Calculated properties

Compound & Space group & Theory & Result \\
\hline
MgAgFrS2 & #67 & r2SCAN+rVV10 & mean Bader effective charge Q_B of Fr 0.83 e; mean Bader effective charge Q_B of Ag 0.23 e; mean Bader effective charge Q_B of Mg 1.66 e; mean Bader effective charge Q_B of S -1.36 e \\
ZnRhGe & #139 & r²SCAN & mean Bader effective charge Q_B of Rh -0.57 e; mean Bader effective charge Q_B of Zn 0.24 e; mean Bader effective charge Q_B of Ge 0.34 e \\